Simulation summary

compound  functional  remark  reaction energy (each species adsorbed separately) [eV]
CH2OH* → HCHO* + H* on Ni(111)  RPBE//rev-vdW-DF2  not checked against measurements  -0.33